- Ir6Pt (space group C2/m): DFT (r2SCAN) average Ir-site bond length (12 nearest neighbors) 2.726 angstrom
- IrAgCu2 (space group No. 10): DFT-PBEsol average Ir-site bond length (12 nearest neighbors) 2.675 angstrom
- NiAgIr3 (space group Cm): DFT-PBEsol average Ir-site bond length (12 nearest neighbors) 2.692 angstrom